| Crystal | Space group | Case | Functional | Remark | Result |
|---|---|---|---|---|---|
| periodic bulk crystal of ScF3 | Pm-3m | etch reaction ScF3(s) + Htfac(g) → ScF2(tfac)(g) + HF(g) (tfac = trifluoroacetylacetonate) | HSE06-D3(BJ)//r2SCAN+rVV10 | only r2SCAN+rVV10 has a lab check's verdict | overall reaction energy per atom removed 2.85 eV |
| Ge(100)-(2×1) with two Cl atoms per dimer, one at each end | - | C atom (in C8H24HfN4; bonded to 3 H and N; C-N 1.48 Å; one of 2 alike) of reacted Hf(NMe2)4 (turned into C8H24ClHfN4 (with Cl from the slab, on Ge)), coverage 0.78 per nm² | PBEsol ΔSCF on r2SCAN+rVV10 geometries | not checked against measurements; other products may be lower | core-level C 1s binding-energy shift (relative to C bonded to 3 H and N in gaseous Hf(NMe2)4, a mean over 8 such atoms) -0.39 eV |
| α-cristobalite SiO2(101) with 4.9 single silanols per nm² | - | band of the symmetric Ge-O stretch of OH bonded to Ge (one mode per cell) at the reacting site before the step Ge-O-H* + HfCl4 → Ge-O-HfCl3* + HCl (earlier: GeCl4 binds at O-H and loses Cl as HCl, then H2O replaces the grafted group's Cl with OH, releasing HCl (three times)), 1.6 nm² cell | rev-vdW-DF2 | - | mean length of the stretching bonds 1.781 Å |
| HfZrO4 | Cmmm, No. 65 | Re-on-Hf substitution | r²SCAN | - | Bader charge of the Re atom (defect charge -3) 1.37 e |
| amorphous GeSe2 network | - | reaction Ge-Se + HF → Ge-F + H-Se of one molecule with one Ge-Se bond, at one 2.44 Å bond picked for a low transition state, with the attacked Ge bonded to 2 Se, and the leaving Se to 2 Ge at an angle of 94° to the bond | rev-vdW-DF2 on r2SCAN+rVV10 geometries | not checked against measurements; a learned potential made the glass | energy of the molecule beside the bond before it reacts (relative to the free gas and the empty glass) -0.36 eV |
| HfOF2 in amorphous form | - | reaction Hf* + pyridine(g) → Hf(py)* (py = pyridine) at a top Hf atom (originally bonded to 6 F), 1.39 nm² cell | rev-vdW-DF2//r2SCAN+rVV10 | not checked against measurements; a state may be metastable; one site of one small amorphous model | reaction energy of the ligand's uptake -1.22 eV |
| bare Co(0001) | - | ordered monolayer of the carboxylic acid C12H24O3 (R-COOH → RCOO* + ½ H2, R = 11-hydroxyundecyl), 5.44 molecules per nm², 2 per cell | r2SCAN+rVV10 on rev-vdW-DF2 geometries | not checked against measurements | reaction energy per molecule (from the uncoated surface and the gas, negative if favourable) -2.19 eV; work function of the uncoated surface 5.12 eV |
| clean InP (110) | - | reaction Ga(C2H5)3(g) → Ga(C2H5)2* + C2H5* (dissociative adsorption; Ga(C2H5)2 goes to the P atom and C2H5 to the In atom) at two top atoms that face each other across a trough (bare In and bare P), 1.47 nm² cell | ωB97M-V//r2SCAN+rVV10 | r2SCAN+rVV10 missed its lab check on barriers | activation barrier (from the adsorbed state) 0.13 eV; transition-state energy (relative to the separated reactants) -1.39 eV; reverse barrier 0.09 eV; overall barrier (largest rise from any state to a later one) 0.13 eV |